Computed values

Within PBEsol, Sn3SiC4 (space group P-43m) (-0.75% biaxial strain in the (001) plane) is found to have a theoretical min. direct gap of 1.684 eV.
CsSb4F13 (space group #82) was studied in HSE06@PBE, where its theoretical min. direct gap equals 6.161 eV.
half-Heusler TiNiSi was studied in GW (G₀W₀@PBE), where its theoretical min. direct gap equals 2.047 eV.
PbSrTi2O6 (lead strontium titanium oxide) (space group #38) was studied in HSE06, where its theoretical min. direct gap equals 3.866 eV.
Rb2BrI (space group P4/mmm) (on the lattice of Cs2BrI) was studied in LDA, where its theoretical min. direct gap equals 2.794 eV.
cubic lead(II) titanate (space group #221) was studied in HSE06, where its theoretical min. direct gap equals 2.711 eV.
When unstrained AlAs (F-43m) is measured, the smallest direct gap is 3.13 eV (Γ point). Within PBE, WZ aluminium arsenide (+3% biaxial strain in the (0001) plane) is found to have a theoretical min. direct gap of 1.118 eV.
GeSi5 (space group #44) (at 2 GPa) was studied in PBEsol, where its theoretical min. direct gap equals 0.881 eV.